CsCdAlF6 in Imma by DFT (r2SCAN) => energy above hull (E_hull) 0.0 meV per atom, E_coh 4.46 eV/atom, crystal density 4.51 g/cm3
U3CaK4O12 in Im-3m by r²SCAN shifted to the HSE06 gap+SOC => energy at which direct absorption first reaches 10 per micrometre 4.33 eV, optical absorption coefficient for vertical transitions at a wavelength of 589 nm 0.00 per μm, maximum theoretical PV efficiency for a 0.5-micrometer-thick absorber (direct absorption only) 0.9 %
L21 AlVNi2 by DFT (r2SCAN) => elastic shear modulus 64.5 GPa, elastic modulus 175 GPa, Poisson ratio 0.36, crystal density 6.83 g/cm3, bulk modulus (K) 201 GPa, universal anisotropic index 4.1
Pd3S in Cmcm by DFT (r2SCAN) => real permittivity ε′ at 633 nm -6.4, Im(ε) at 633 nm 14
AlGd in Pbcm, Gd-155 Mossbauer data by DFT (r2SCAN) => ⟨δ⟩ relative to the SmPd3 source 0.30 mm/s
AgSrP2O7 in P21/c by DFT (r2SCAN) => largest sphere-integrated spin magnetic moment 0.49 Bohr magnetons, mean spin-splitting energy over the uppermost 1 eV of the occupied bands 0.007 eV, average spin splitting in the lowest 1 eV of unoccupied states 0.003 eV
L12 PtPd3 in Pm-3m by DFT (r2SCAN) => Pd 4d electron count per atom (filled states) 9.2, centroid of the occupied Pd 4d PDOS (E_F = 0) -2.70 eV, Pt 5d electron count per atom (filled states) 8.9, centroid of the occupied Pt 5d PDOS (E_F = 0) -2.98 eV
Sr2Pd4Bi3Sb in P-4m2 by r²SCAN+rVV10 => product of resistivity and electron mean free path along the least favourable axis 52.5 ×10⁻¹⁶ Ω m²
AlPd7Ge2 in I4/mmm by DFT (r2SCAN) => Fermi-level density of states 0.29 per eV per atom
ScBeTlS3 in Cmcm by DFT (r2SCAN) => ΔE(VB1–VB2) 0.43 eV
Na4CuAgAs2 in C2/m by DFT (r2SCAN) => C44 13.0 GPa, C55 35.1 GPa, C66 11.0 GPa, C15 0.8 GPa, C25 -1.3 GPa, C35 -3.2 GPa
NpCs2F8 in I4/mmm by DFT (r2SCAN) => saturation magnetic polarisation J_s 0.042 T
La2Ni5Cu5 in Pmmm by DFT (r2SCAN) => interband imaginary permittivity ε″ at 3 eV 9.9, interband imaginary permittivity ε″ at 5 eV 6.9
Sc6Sb5As in C2/m by hybrid DFT (HSE06) => calculated energy gap 0.00 eV
lithium chlorosulfate in C2/m by r²SCAN+rVV10 => CBM effective mass 1.50 m₀
lithium orthotellurate in R-3 by DFT (r2SCAN) => ratio of bulk modulus to shear modulus 1.19, longitudinal wave velocity 5.65 km s⁻¹, shear wave velocity 3.56 km s⁻¹, average elastic wave velocity v_m 3.92 km s⁻¹, Debye temp. 549 K, minimal lattice thermal conductivity (k_min) 1.6 W/mK
ULa3Rb3S8 in R-3m by r²SCAN+rVV10 => U-site μ_spin magnitude (incl. SOC) 1.75 Bohr magnetons, net spin magnetic moment including spin–orbit interaction 1.88 μB per formula unit
NpB3F12 in P63/m by r²SCAN+U => mean atomic volume 13.0 Å^3/atom
La3NiPt3 in Imm2 by DFT (r2SCAN) => absorption cross section per unit volume of a small sphere in water from 400 to 700 nm 15 μm²/μm³, absorption cross section per unit volume of a small sphere in water from 700 to 1350 nm 6.6 μm²/μm³
Cu2AgTeSe in P21/m by DFT (r2SCAN) => ħω_p (intraband, unscreened) 3.13 eV, lowest bare plasma energy over all polarisations 1.43 eV, lowest plasmon energy ħω_pl 1.79 eV, width of the transparency window above the plasmon 0.00 eV, opaque-surface solar absorptance α_sol 61 %, luminous transmittance of a 10 nm thick film 73 %
Sn8Ni7 in P2/m by DFT (r2SCAN) => Ni 3d PDOS at E_F (states/eV/Ni atom) 0.37, Sn 5s PDOS at E_F (states/eV/Sn atom) 0.046, Sn 5p PDOS at E_F (states/eV/Sn atom) 0.25
V5P6O24Te in P1 by hybrid DFT (HSE06) => calculated direct band gap 0.30 eV
C13H6S12 in P-1 by r²SCAN+rVV10 => effective electron mass at 4° to the a direction 1.1 m₀, electron effective mass at 4° from the normal to the ac plane 9.8 m₀
OsNdH5 in Cmcm by hybrid DFT (HSE06) (remark: 4f levels left out) => calculated direct band gap 2.55 eV, calculated fundamental gap including spin–orbit effects 2.40 eV, calculated SOC-corrected minimum direct gap 2.47 eV
TiV3Sb2P6O24 in P1 by r²SCAN+U => depth of the opposite-spin VBM below the overall VBM 2.58 eV, spin splitting between the conduction band edges 0.87 eV
GaPd12Y4 in Im-3m by DFT (r2SCAN) => mean Bader atomic volume of yttrium 13.9 Å3, mean Bader atomic volume of palladium 19.0 Å3, mean Bader atomic volume of gallium 11.6 Å3
MgCd2MnTe4 in Pmm2 by r²SCAN+rVV10 => average partial charge on magnesium by Bader partitioning 1.60 e, average partial charge on cadmium by Bader partitioning 0.61 e, average partial charge on manganese by Bader partitioning 0.98 e, average partial charge on tellurium by Bader partitioning -0.95 e
TlLiNaCl3 in P21/m by r²SCAN+SOC => spin-orbit-induced spin splitting in the valence band 0.00 meV, valence-band spin-splitting constant 0.00 eV Å, spin splitting of the conduction band 0.00 meV, conduction-band spin-splitting constant α 0.00 eV Å
NaMgNpCl6 in P-31c by r²SCAN+U => mean atomic volume 26.9 Å^3/atom
IrSrO4 in Cmc21 by r²SCAN shifted to the HSE06 gap => calculated optical absorption onset relative to E_g 0.37 eV, energy at which direct absorption first reaches 10 per micrometre 2.01 eV, optical absorption coefficient for vertical transitions at a wavelength of 589 nm 15 per μm, maximum theoretical PV efficiency for a 0.5-micrometer-thick absorber (direct absorption only) 21.4 %
MoPdRb2S4 in Fddd by r²SCAN+rVV10 => electron mass parallel to the b-axis 1.7 m₀, electron mass parallel to the a-axis 3.6 m₀, conduction-band effective mass along c 5.2 m₀
PuNa3Cl8 in P2 by r²SCAN+U => ΔE_f -1.82 eV/atom